DFT results

formula, symmetry, case, method, remark, result
hydroxylated monoclinic ZrO2(-111) with 4.5 bridging OH nm⁻², -, "reaction O-H* + HfCl4 → O-HfCl3* + HCl at a full inhibitor layer of butanal (bound by butanal + H* → C4H9O*; 3.0 per nm²), less one molecule per cell,, 1.33 nm² cell", rev-vdW-DF2//r²SCAN+rVV10, not checked against measurements, net reaction energy with reactants and products at infinite separation -1.23 eV
the gas-phase dissociative ionization e⁻ + GeCl2(OH)2 → GeCl(OH)2 + Cl⁺ + 2 e⁻, -, -, r²SCAN-D4//ωB97X-D3(BJ), not checked against measurements, thermodynamic energy threshold E_thr at 0 K 16.91 eV
0.5 ML O(3-fold hollow)/Mo(110)-(2×1), -, "Cl atom (in Cl4Mo; bonded to Mo; one of 2 alike) of reacted MoCl5 (split into Cl4Mo (on Mo and O) and Cl (on Mo)), coverage 0.89 per nm²", RPBE ΔSCF on r²SCAN+rVV10 geometries, "its lab check passed, but had no case like this; other products may be lower", "Cl 2p3/2 binding energy (referenced to the Fermi level, calibrated to one measured line) 197.62 eV"
B3 aluminum monophosphide, -, "H at the P position, charge +2, H relaxed off the site", r2SCAN meta-GGA, -, H–Al distance for the 2 nearest Al atoms among the neighbors of H and of its initial site 1.92 Å; H–Al bond-stretching force constant k (2 closest Al among the neighbours of H and of its original site) 0.2 eV/Å²; H···Al contact distance for the 3rd to 4th closest of the Al atoms adjacent to H or to its site before relaxation 3.48 Å; radial force constant for the 3rd to 4th shortest H–Al contacts (counting Al atoms neighbouring H or its unrelaxed site) -0.3 eV/Å²
Te-substitutional C in freestanding ML GaTe, -, -, HSE06 hybrid DFT, "such sites, shapes and spins missed their lab check", "spin magnetic moment per supercell, charge state +1 1 Bohr magnetons; d(C–Ga) to the nearest neighbour at q = +1 1.94 Å; Bader charge of the C atom in charge state +1 -1.47 e; spin magnetic moment per supercell, charge state 0 0.0 Bohr magnetons; d(C–Ga) to the nearest neighbour at q = 0 1.93 Å; Bader charge of the C atom in charge state 0 -1.47 e"
wurtzite GaN with 16.7% La on the cation sublattice, -, "(0001) film at 0% biaxial strain, one quasi-random Ga40La8N48 cell", DFT-LDA, not checked against measurements, longitudinal sound velocity v_33^D 6.79 km s⁻¹
gaseous GaCl2Br⁻, -, "doublet, anion of: bromodichlorogallium", ωB97X-D3(BJ), -, ZPVE 0.076 eV
amorphous SiO2 with 4.1 OH/nm², -, "reaction O-H* + MoCl5 → O-MoCl4* + HCl at a full inhibitor layer of ethanol (bound by EtOH + OH* → C2H5O* + H2O; 3.4 per nm²), 1.45 nm² cell", r²SCAN+rVV10, not checked against measurements; one patch of a glass that a learned potential made; the slab has a lower form, "transition-state energy relative to the separated reactants 1.21 eV; activation barrier from the adsorbed state 1.83 eV; E_TS(inhibited) − E_TS(uninhibited), each at its best site 1.62 eV"
otherwise H-covered 4H-SiC(0001), -, "reaction B(CH3)3(g) → B(CH3)2* + CH3* (dissociative adsorption) at two neighbouring top atoms (bare Si and bare Si), 0.98 nm² cell", ωB97M-V//r²SCAN+rVV10, r2SCAN+rVV10 missed its lab check on barriers; a spin crossing wasn't calculated, activation energy from the adsorbed state 0.08 eV; backward reaction barrier 2.06 eV; max(E_j − E_i) over all states i and later states j of the reaction path 0.08 eV
ScZn12, I4/mmm, -, r²SCAN+rVV10//rev-vdW-DF2, "not checked against measurements; counts from a magnetic state of an element, which rev-vdW-DF2 finds nonmagnetic", formation free energy at 200 °C including harmonic vibrational contributions -0.159 eV atom⁻¹; formation free energy at 300 °C including harmonic vibrational contributions -0.157 eV atom⁻¹; formation free energy at 400 °C including harmonic vibrational contributions -0.155 eV atom⁻¹
saddle point for the gas-phase MoO2Br2 + Al(C2H5)3 → MoO2(C2H5)Br + Al(C2H5)2Br ligand-exchange reaction, -, singlet path, ωB97X-D3(BJ), -, r(Al–Br) for the bond being formed 4.39 Å; Mayer bond order of the forming Al-Br bond 0.00
surface reaction BHOC(CH3)(CHC(CH3)(O))_ads → acac_ads + BH_ads on Ru(0001), -, acac: acetylacetonate, rev-vdW-DF2, this method missed its lab check, activation barrier relative to the adsorbed reactant 1.27 eV
tantalum cluster (n = 6) on a bare MgO(100) substrate, -, unreacted with the surface, rev-vdW-DF2, the same calculation in r2SCAN+rVV10 missed its lab check; the program warned about an electronic state; the flat form isn't level, energy of the heaped or upright form less the flat-lying form -1.89 eV
third transition state in the aqueous cleavage of the Ge-O bond of Ge(OH)3-OSi(OH)3 (a cluster model of SiGe's oxide) by H2O2 (keeping its O-O bond), -, "3 further explicit waters, etchant at 1 mol/L, associative path; at this point: Ge-O breaks", B3LYP-D4/C-PCM, -, Ge–O(leaving group) distance 2.333 Å; magnitude of the imaginary frequency ν‡ 63 cm⁻¹
clean TiN(100), -, "reaction Mo(PhEt)2 → Mo(PhEt)* + PhEt* (Mo(PhEt)2 = bis(ethylbenzene)molybdenum) at a full inhibitor layer of 3-hexyne (bound by hexyne → C6H9* + ½ H2; 2.8 per nm²), less one molecule per cell,, 1.78 nm² cell", r²SCAN+rVV10, "not checked against measurements; from a constrained structure, not a true saddle; the inhibitors move aside, over an unknown barrier", activation barrier from the adsorbed state 1.79 eV
H_i in a-In-Ga-Zn-O (In:Ga:Zn = 2:1:2), -, "161-atom sample no. 4, Fermi level at the conduction band minimum, against ½H2", HSE06 hybrid DFT, a learned potential made the glass; not checked against measurements; corrected for the glass's own relaxation, "site-minimum formation energy, charge +1 -1.48 eV"
Si-terminated NbSi2(10-12) slab with adsorbed cyclo[CH(SiCl3)CHCHCHCH], -, -, detailed balance with unit sticking on r²SCAN+rVV10//rev-vdW-DF2, the same calculation in rev-vdW-DF2 missed its lab check on binding energies, lg(k_des/s⁻¹) at T = 200 °C 3.1; lg(k_des/s⁻¹) at T = 300 °C 5.9; lg(k_des/s⁻¹) at T = 400 °C 7.8
reaction Mo((CH3)3CN)(NH)* → Mo((CH3)3CNH)N* on Mo/N-terminated β-Mo2N(001), -, -, RPBE//rev-vdW-DF2, this method puts whole depositions too far uphill; the program warned about an electronic state, "energy change of the surface reaction, each species adsorbed on its own 0.57 eV"
the gas-phase dissociation RuCp(SiH3)(CO)⁻ (rearranged) → Ru(SiH3)(CO) + Cp⁻, -, -, ωB97M-V//ωB97X-D3(BJ), not checked against measurements, ΔE of dissociation at 0 K 3.81 eV
GaN, P63mc, "wurtzite structure, in uniaxial strain normal to (10-10), lateral lattice held", r2SCAN meta-GGA, -, small-strain longitudinal modulus 361 GPa
bcc Mo(110) / 6 atomic planes of O-terminated monoclinic MoO2(010) / bcc Mo(110) junction, -, "listed from the bottom up, matched at 12:3:12 surface cells, strained by up to 2.8%, each crystal's close-packed rows turned from the last one's by 12° then 12°", r2SCAN meta-GGA, an idealized interface; a layer is distorted or partly rebuilt; a lower structure may exist, "Bader charge per area on the lower Mo (positive = electron loss) 5.5 e/nm²; Bader charge per area on the MoO2 (positive = electron deficit) -11.0 e/nm²; Bader charge transfer per unit area, top Mo (positive when this Mo donates electrons) 5.5 e/nm²"
two-atom system of uncharged B and Re in free space, -, "lowest electronic state found, relative to the separate atoms", scalar-relativistic MP2, "not checked against measurements; lacks spin-orbit coupling, which matters here", E_int at R = 1.3 Å 5.213 eV; E_int at R = 1.4 Å 1.137 eV; E_int at R = 1.5 Å -1.227 eV; E_int at R = 1.6 Å -2.277 eV
polar orthorhombic (Pca21) Hf0.5Zr0.5O2 with Zn on 3.12% of the cation sites and compensating vacancies on 1.56% of the O sites, -, "stress-free, one quasi-random Zr16Hf15ZnO63 cell", DFT-LDA, -, "mean static dielectric constant at fixed strain 23.0; ε_11^S (static, a = long axis) 20.0; clamped static relative permittivity along b 24.7; ε_c at fixed strain (static, polar axis) 24.3"
5-fold site of α-AlF3(01-12), -, "reaction AlI* + F* + SiI4(g) → AlI2* + SiFI3(g) at a top Al atom (originally bonded to 5 F), 1.92 nm² cell", r²SCAN+rVV10, not checked against measurements; a state may be metastable, reaction energy for uptake of the ligand 0.68 eV
Pca2_1 HfO2 (010) slab in vacuum (6 cation layers), -, "polar axis c, with 1 HCl taken up on each face per 26 Å² cell", r²SCAN+rVV10, not checked against measurements, "polar displacement at the film centre normalised to bulk, projected on the bulk polarisation direction 108 %; modulus of the in-plane polar displacement u_IP (cations relative to anions, slab centre) 0.311 Å; abs. OOP polar displacement, cations vs. anions, film center 0.000 Å"
gaseous Si(O)HMe, -, name: hydrido(methyl)oxosilicon, ωB97M-V//ωB97X-D3(BJ), not checked against measurements; the ion is at best metastable, adiabatic ionisation energy 9.87 eV
an isolated pair of neutral Mn and Ir atoms, -, "lowest electronic state found, relative to the separate atoms", scalar-relativistic CCSD(T), not checked against measurements, E_int at R = 0.3 Å 10571.6 eV; E_int at R = 0.35 Å 7017.6 eV
reaction of HBr with Zr(OH)3–OZr(OH)3 (model compound for ZrO2) that cleaves the Zr–O linkage in aqueous solution, -, "3 further explicit waters, etchant at 1 mol/L, its parts already together, a path on which the metal first binds the new group", LC-ωPBE-D3(BJ)/SMD//B3LYP-D4, "this method missed its lab check; includes the metal's uptake of water; the metal may hold too few waters; forms with a further bridge, which can be much lower, were left out", "relative Gibbs energy of the pre-reactive complex (25 °C, separated reactants as zero) -96.9 kJ/mol; free energy of the Zr–Br bond-forming transition state TS1 relative to the isolated reactants at 25 °C -71.3 kJ/mol; relative free energy of the pre-cleavage intermediate carrying a new non-aqua ligand on the metal (25 °C, sum of isolated reactants set to zero) -114.7 kJ/mol; ΔG_TS2 relative to the free reactants (Zr-O breaking, T = 25 °C) -62.7 kJ/mol; ΔG(separated reactants → product complex) at 25 °C -74.8 kJ/mol"
amorphous In-Ga-Zn oxide (In:Ga:Zn = 1:3:2), -, "O atom (bonded to 1 In, 1 Ga and 1 Zn; 2.70 Å from the defect) at an O vacancy holding one H (charge +1; as H on metal; the missing O was bonded to 2 Ga and 1 Zn; nearest metals Ga at 2.0 Å, Ga at 2.0 Å, Zn at 2.9 Å, Ga at 3.2 Å and Ga at 3.3 Å)", HSE06 on r²SCAN geometries, such values missed their lab check; a learned potential made the glass, ¹⁷O quadrupole coupling constant (C_Q) 5.39 MHz
TaCpN(CO) adsorbed on N-terminated ε-TaN(10-11), -, -, rev-vdW-DF2, -, nearest surface N distance from adsorbate Ta 2.02 Å; minimum Ta-Ta bond length between adsorbate and surface 2.91 Å; nearest surface Ta distance from adsorbate C 2.21 Å; nearest surface Ta distance from adsorbate O 2.06 Å; nearest surface Ta distance from adsorbate N 1.96 Å; maximum Ta–C bond distance in the adsorbate 2.45 Å
two-atom system of uncharged C and F in free space, -, "lowest electronic state found, head-on collision, by centre-of-mass energy", scalar-relativistic MP2, not checked against measurements, minimum approach distance at an energy of 1 eV 0.929 Å; minimum approach distance at an energy of 3 eV 0.899 Å; minimum approach distance at an energy of 10 eV 0.827 Å; minimum approach distance at an energy of 30 eV 0.714 Å; minimum approach distance at an energy of 100 eV 0.557 Å; minimum approach distance at an energy of 300 eV 0.4008 Å
interstitial H near the a-HfO2/a-In2O3 interface, -, "0.5 Å into the amorphous HfO2 from interface 2, bonded to 1 O at charge +1, bonded to 2 In at charge -1, Fermi level at the VBM of amorphous In2O3, against H2 molecules", HISS, one site in one model; not checked against measurements, formation energy of the 0 charge state 2.67 eV